Computed values

Task: estimate the HSE06 result for interstitial Fe next to interstitial H in diamond cubic Si (Fd-3m) (net spin 2 μB at charge +1 and 3 μB at charge 0, in a metastable form at charge 0).
Answer: (+/0) thermodynamic transition level above the valence band edge 0.70 eV and (+/0) thermodynamic transition level below the conduction band edge 0.44 eV

Q: What does rev-vdW-DF2 give for solid Ga2(C7H8NO)2(Me)4 (C7H8NO has SMILES CC([O-])c1ccccn1) (molecular solid, space group: P2/c, formula units per primitive cell: 2)?
A: The nearest Ga–C distance between neighboring molecules is 4.23 Å.

Task: estimate the RPBE//rev-vdW-DF2 result for cyclo[CH(O)CHCHCHCHCH] adsorbed on Rh(111) (remark: the same calculation in rev-vdW-DF2 missed its lab check).
Answer: ΔE_f (vs. H₂O(g), CH₄(g), H₂(g)) 7.92 eV

Task: estimate the HSE06 result for niccolite (nickel arsenide) (remark: not checked against measurements; the lattice has imaginary phonons at 295 K in one or more functionals).
Answer: specific Sharvin conductance, (0001) plane 0.922 ×10¹⁵ S/m², specific Sharvin conductance, (101̄0) plane 0.800 ×10¹⁵ S/m², specific Sharvin conductance, (112̄0) plane 0.833 ×10¹⁵ S/m², specific Sharvin conductance, (101̄1) plane 0.820 ×10¹⁵ S/m² and average Sharvin conductance per unit area over all plane orientations 0.823 ×10¹⁵ S/m²

Q: What does r2SCAN give for an O atom (bonded to 3 In and 1 Zn; 2.73 Å from the defect) at an O vacancy holding one H (charge -1; as H on metal; the missing O was bonded to 3 In and 1 Zn; nearest metals Zn at 1.9 Å, In at 2.2 Å, In at 2.6 Å, In at 3.1 Å and Zn at 3.7 Å) in amorphous 1:1:2 indium-gallium-zinc oxide (remark: not checked against measurements; a learned potential made the glass; metals trap two of the electrons, and in HSE06 such forms are almost never as stable as charge +1; includes a lasting rearrangement of the glass; without the cell's charged background, about 0.2 eV higher per unit of positive charge; with the core hole its sign may differ)?
A: The initial-state O 1s core-level binding energy shift relative to the O average in the defect-free film is 0.01 eV and the O 1s binding energy shift in the initial-state approximation, relative to the same atom without the defect is 0.21 eV.

Q: What does ωB97M-V/SMD//B3LYP-D4 give for the second transition state in the aqueous cleavage of the Si-F bond of SiH3-F by acid hydrolysis with H3O⁺ (3 further explicit waters, etchant at 1 mol/L, associative path; at this point: Si-F breaks and H transfer)?
A: The bond order (Wiberg) of the Si–F linkage to the departing fragment is 0.23, the IAO partial charge of the central Si is 1.01 e and the IAO-derived partial atomic charge on the F being displaced is -0.54 e.

Q: What does B2GP-PLYP-D3(BJ)//ωB97X-D3(BJ) give for O atom elimination from RuO₃ upon gas-phase electron capture to leave the RuO₂⁻ anion (remark: not checked against measurements)?
A: The thermodynamic threshold (T = 0 K) is 2.68 eV.

Q: What does LAK on r²SCAN geometries give for an In atom (bonded to 5 O at 2.04 to 2.27 Å) in amorphous 3:1:2 indium-gallium-zinc oxide (quenched structure 2, no defects) (remark: such values missed their lab check, which had only other elements; a learned potential made the glass; the sign means little, as η is near 1)?
A: The ¹¹⁵In C_Q is 168 MHz.

Q: What does LAK on r²SCAN geometries give for an O atom (bonded to 1 In and 2 Zn; 1.73 Å from the defect) at interstitial H (charge -1; as a hydroxyl; nearest metals Zn at 2.6 Å, In at 2.7 Å, In at 2.7 Å, In at 2.8 Å and Zn at 3.0 Å) in amorphous 2:1:2 indium-gallium-zinc oxide (remark: such values missed their lab check; a learned potential made the glass; metals trap two of the electrons, and in HSE06 such forms are almost never as stable as charge +1; includes a lasting rearrangement of the glass; the sign means little, as η is near 1)?
A: The oxygen-17 quadrupolar coupling C_Q is 3.01 MHz.

Q: What does RPBE//rev-vdW-DF2 give for the reaction CH₃C(CH₃)O* + O* → CH₃C(CH₂)O* + OH* on the Cu(111) surface (remark: not checked against measurements)?
A: The reaction energy at infinite separation of the adsorbed species is 0.26 eV.

Q: What does PBEsol give for the rutile polymorph of TiO₂ (C2/m film in (111) orientation, strained toward IrO₂ by 50% of the lattice mismatch, ideal rutile axes labeled so that a ≤ b, one domain, fixed lattice vectors, T = 0 K) (remark: the same calculation in r2SCAN+rVV10 missed its lab check; undoped rutile TiO2 comes out much too soft)?
A: The lowest principal static dielectric constant is 135, the median eigenvalue of the static permittivity tensor ε_s is 193 and the static dielectric constant κ along the highest-permittivity principal axis is 650.

Q: What does r2SCAN give for an In atom (bonded to 5 O at 2.01 to 2.36 Å) in InGaZnO₄ in the amorphous phase (quenched structure 4, no defects) (remark: such values missed their lab check, which had only other elements; a learned potential made the glass)?
A: The ¹¹⁵In C_Q is -253 MHz and the quadrupolar asymmetry parameter η_Q is 0.28.